Calculated properties

Compound, Space group, Case, lab value, Functional, Energy of formation [eV per atom]
Co2PO4, I-42d, -, -, r2SCAN, -1.6
CuHgSeCl, Pbam, -, -, PBE, -0.4
Cu2 Fe1 Mn1 S4, "P-421m, No. 113", -, -, r2SCAN, -0.6
As1 Cs1 Sn1, "P63mc, No. 186", -, -, r2SCAN, -0.5
Li3 Mg2 Si1, "P63/mmc, No. 194", -, -, PBE, -0.1
Bi1 F1 O2 Pb1, "P4/nmm, No. 129", -, -, optB86b-vdW, -1.6
potassium hydrogen fluoride, "Fmm2, No. 42", -, "KHF2 (tetragonal, I4/mcm): formation enthalpy -920.1 kJ/mol (298 K)", r2SCAN, -2.4
Pt1 Si3 U2, "Pmm2, No. 25", -, -, r2SCAN, -0.7
CsAc2CuSe6, C2/m, -, -, r²SCAN+rVV10, -1.5
pentatitanium trisilicide, "I4/mcm, No. 140", -, Ti5Si3 (P63/mcm): formation enthalpy -139 kcal/mol (298 K), r2SCAN, -0.8
Li2MnCr2F10, P42nm, -, -, r²SCAN+U, -3.1
Au1 Br6 Cs2 Lu1, "Fm-3m, No. 225", -, -, r²SCAN+rVV10, -1.6
Pt2 Sc1 Zr1, "Fm-3m, No. 225", -, -, PBE, -1.1
Ca1 O6 Pb1 Ti2, "I4mm, No. 107", -, -, r2SCAN, -3.0
Y2Hf3Zr2O13, P1, -, -, PBE, -3.5
Np2 Rh2 Sn1, "P4/mbm, No. 127", -, -, PBE, -0.4
Ba3Bi2Si3O12, P-1, -, -, HSEsol, -2.7
AgCaF5, P21, no spin, -, r2SCAN, -2.5
Al1 Ni1 Sc1, "P4122, No. 91", -, -, r2SCAN, -0.6
gallium(III) phosphide, "P6422, No. 181", -, "GaP (sphalerite, F-43m): formation enthalpy -24.4 kcal/mol (298 K, dissociation pressure)", r2SCAN, -0.3
Pd1 Pr1 Sb2, "P4/nmm, No. 129", -, -, r²SCAN+rVV10, -0.9
Zr7Ta3N5, Amm2, -, -, r2SCAN, -1.2
Co3 Na1 O6, "Cm, No. 8", -, -, r²SCAN+rVV10, -1.4
bismuth tribromide, "Pnma, No. 62", -, BiBr3 (P21/c): formation enthalpy -276 kJ/mol (298 K), r²SCAN+rVV10, -0.8